{"compound": "CoHf2N2", "space_group": "I4/mmm", "method": "DFT (r2SCAN)", "hyperbolic bandwidth [eV]": 0.11, "chroma √(a*² + b*²)": 5, "perceptual lightness L*": 68, "CIELAB red–green component": -3, "CIELAB yellow-blue coordinate b*": 3.6, "smallest principal value of ħω_p [eV]": 2.95}
{"compound": "LiCa3In", "space_group": "Cmcm, no. 63", "method": "DFT (r2SCAN)", "hyperbolic bandwidth [eV]": 0.00, "chroma √(a*² + b*²)": 18, "perceptual lightness L*": 77.3, "CIELAB red–green component": 8, "CIELAB yellow-blue coordinate b*": 16, "smallest principal value of ħω_p [eV]": 2.68}
{"compound": "ZrNb2C3", "space_group": "Immm, no. 71", "method": "DFT (r2SCAN)", "hyperbolic bandwidth [eV]": 0.00, "chroma √(a*² + b*²)": 7, "perceptual lightness L*": 63, "CIELAB red–green component": 7, "CIELAB yellow-blue coordinate b*": -1, "smallest principal value of ħω_p [eV]": 5.52}
{"compound": "dihafnium sulfide", "space_group": "Pnnm, no. 58", "method": "DFT (r2SCAN)", "hyperbolic bandwidth [eV]": 0.00, "chroma √(a*² + b*²)": 1, "perceptual lightness L*": 77, "CIELAB red–green component": -1, "CIELAB yellow-blue coordinate b*": 1, "smallest principal value of ħω_p [eV]": 1.50}
{"compound": "L21 Cu2HfAl", "method": "DFT (r2SCAN)", "hyperbolic bandwidth [eV]": 0.00, "chroma √(a*² + b*²)": 15, "perceptual lightness L*": 75.2, "CIELAB red–green component": 2, "CIELAB yellow-blue coordinate b*": 15, "smallest principal value of ħω_p [eV]": 5.82}
{"compound": "Cu7Ge3", "space_group": "C2/m, no. 12", "method": "DFT (r2SCAN)", "hyperbolic bandwidth [eV]": 0.00, "chroma √(a*² + b*²)": 6, "perceptual lightness L*": 86, "CIELAB red–green component": 0.00, "CIELAB yellow-blue coordinate b*": 6, "smallest principal value of ħω_p [eV]": 6.61}
{"compound": "YCu2Ge2", "space_group": "I4/mmm, no. 139", "method": "r²SCAN+rVV10", "hyperbolic bandwidth [eV]": 0.00, "chroma √(a*² + b*²)": 4, "perceptual lightness L*": 75, "CIELAB red–green component": 4, "CIELAB yellow-blue coordinate b*": -1, "smallest principal value of ħω_p [eV]": 4.55}
{"compound": "CsPd2Sb", "space_group": "P6_3/mmc, no. 194", "method": "r²SCAN+rVV10", "hyperbolic bandwidth [eV]": 1.33, "chroma √(a*² + b*²)": 6, "perceptual lightness L*": 71, "CIELAB red–green component": -2, "CIELAB yellow-blue coordinate b*": 6, "smallest principal value of ħω_p [eV]": 0.42}
{"compound": "Pr2Tb3Ga4", "space_group": "P2_1/c, no. 14", "method": "r²SCAN+rVV10", "hyperbolic bandwidth [eV]": 0.00, "chroma √(a*² + b*²)": 14, "perceptual lightness L*": 74, "CIELAB red–green component": 6, "CIELAB yellow-blue coordinate b*": 13, "smallest principal value of ħω_p [eV]": 1.22}
{"compound": "Pd3Te4", "space_group": "C2/m, no. 12", "method": "DFT (r2SCAN)", "hyperbolic bandwidth [eV]": 0.00, "chroma √(a*² + b*²)": 7, "perceptual lightness L*": 87, "CIELAB red–green component": -1, "CIELAB yellow-blue coordinate b*": 7, "smallest principal value of ħω_p [eV]": 3.73}
{"compound": "Co6Si2B", "space_group": "P-62m, no. 189", "method": "DFT (r2SCAN)", "hyperbolic bandwidth [eV]": 0.00, "chroma √(a*² + b*²)": 4, "perceptual lightness L*": 76, "CIELAB red–green component": 1, "CIELAB yellow-blue coordinate b*": 4, "smallest principal value of ħω_p [eV]": 0.75}
{"compound": "Sr2Pt3Si5", "space_group": "Ibam, no. 72", "method": "DFT (r2SCAN)", "hyperbolic bandwidth [eV]": 0.00, "chroma √(a*² + b*²)": 6, "perceptual lightness L*": 74, "CIELAB red–green component": 3, "CIELAB yellow-blue coordinate b*": 5, "smallest principal value of ħω_p [eV]": 2.90}
{"compound": "Tm2Ta2C3", "space_group": "C2/m, no. 12", "method": "DFT (r2SCAN)", "hyperbolic bandwidth [eV]": 0.00, "chroma √(a*² + b*²)": 4, "perceptual lightness L*": 71.8, "CIELAB red–green component": 1, "CIELAB yellow-blue coordinate b*": 4, "smallest principal value of ħω_p [eV]": 2.30}
{"compound": "BaPd2Sn", "space_group": "Pnma, no. 62", "method": "DFT (r2SCAN)", "hyperbolic bandwidth [eV]": 0.00, "chroma √(a*² + b*²)": 6, "perceptual lightness L*": 76.6, "CIELAB red–green component": -3, "CIELAB yellow-blue coordinate b*": 5, "smallest principal value of ħω_p [eV]": 2.50}
{"compound": "Ni6Zn2C", "space_group": "P4/mmm, no. 123", "method": "DFT (r2SCAN)", "hyperbolic bandwidth [eV]": 0.00, "chroma √(a*² + b*²)": 9, "perceptual lightness L*": 81, "CIELAB red–green component": -3, "CIELAB yellow-blue coordinate b*": 9, "smallest principal value of ħω_p [eV]": 2.05}
{"compound": "Heusler Co2NbAl", "space_group": "Fm-3m", "method": "DFT (r2SCAN)", "hyperbolic bandwidth [eV]": 0.00, "chroma √(a*² + b*²)": 7, "perceptual lightness L*": 80, "CIELAB red–green component": -3, "CIELAB yellow-blue coordinate b*": -6, "smallest principal value of ħω_p [eV]": 3.04}